Na2SrCl4 (Pbam)
functional: r2SCAN+rVV10
volume per atom: 26.0 Å³/atom

NbAu2 (P6/mmm, hexagonal), (0001) slab
functional: r²SCAN
WF: 4.42 eV

AgAlSeS (I2_12_12_1, orthorhombic), (101) slab
functional: band alignment in G0W0 (on r2SCAN's bands)
quasiparticle ionisation energy (IE) from G_0W_0: 7.05 eV
EA (G0W0, most stable surface): 4.05 eV

Ga4AlAs5 (I-4, tetragonal)
functional: r2SCAN+rVV10
mass density: 5.01 g/cm3
ΔE vs. competing phases: 3 meV per atom
crystal binding energy relative to isolated atoms: 3.59 eV per atom

PdAu5Cd (Cm, monoclinic), (112) slab
functional: r²SCAN
remark: on the second side of (112), nearest to Pd
H2 dissociation barrier relative to the adsorbed molecule at the r2SCAN level: 0.37 eV
dissociative chemisorption energy of H2 with fragments on neighbouring sites at the r²SCAN level: -0.06 eV

Rb2CdF4 (I4/mmm, tetragonal)
functional: rev-vdW-DF2
formation energy: -2.62 eV per atom

CaB2C2 (I4/mcm, tetragonal)
functional: r²SCAN
total magnetic moment per atom: 0.00 μB/atom

WS2:Nb ([Nb] = 10^20.5 cm⁻³, growth temperature 1100 °C, anion share 0.9)
functional: VASP (PBEsol)
remark: an upper limit
base-10 logarithm of the compensating charge per cubic centimeter: 12